Simulation summary

With r2SCAN, we obtain for Gd16Bi15GaO48 (space group R3) a mean atomic volume of 16 Å3/atom. With r²SCAN+U+rVV10, we obtain for a (0001)-oriented surface of molybdenum(III) oxide (Mo2O3) (space group R-3c, rhombohedral) a surface energy per unit area of 1.8 J m-2. With band alignment in G0W0 (on r²SCAN's bands), we obtain for the (001) surface of GaSiO3 (space group P21) an IP (G0W0, most stable surface) of 5.04 eV and an E_vac − E_CBM (G0W0, most stable face) of 2.77 eV. With r2SCAN, we obtain for titanium tungsten oxide (Ti2WO6) (space group P2_1/c, monoclinic) a bulk elastic modulus of 237 GPa. With r2SCAN, we obtain for ScSnO2 (space group R-3m) a surface energy of the most stable facet and termination of 0.63 J m-2 and a work function of the most stable termination of the lowest-energy surface of 3.17 eV. Calculations on CaLaMgTaO6 (space group P2_1, monoclinic) with r²SCAN+rVV10, without spin-orbit coupling, over all directions yield a CBM effective mass of 2.88 mₑ. Calculations on the RuSeS(1 0 0) surface (space group P2_13, cubic) with r²SCAN+rVV10 yield a semilocal EA of 4.71 eV and a semi-local DFT ionization potential (IP) of 5.49 eV. With G0W0@r²SCAN (with r²SCAN's spin-orbit coupling added), we obtain for Zn5SeS4 (space group I-4, tetragonal) a computed direct QP gap (G₀W₀+SOC) of 3.38 eV and a smallest vertical gap minus band gap by single-shot GW including spin-orbit effects of 0.00 eV. Calculations on potassium calcium niobium oxide (KCaNb2O6) (space group Cmmm, orthorhombic) with r²SCAN+rVV10 yield a ΔH_f of -3.0 eV/atom. Calculations on La5AsS4 (space group C2/m, monoclinic) with r²SCAN+rVV10 yield a crystal density of 5.72 g/cm3, a decomposition energy (negative if stable) of 1 meV/atom, a cohesive energy of 6.00 eV/atom and a DOS at E_F of 0.49 per eV per atom. Calculations on Bi2AsSe2 (space group C2/m) with r²SCAN+D4 yield a G-modulus of 20 GPa and a Young's modulus E of 50 GPa. Calculations on AlAsS3 (space group C2/m, monoclinic) with HSE06 yield a computed min. direct gap of 1.91 eV and a computed band gap with SOC of 1.87 eV.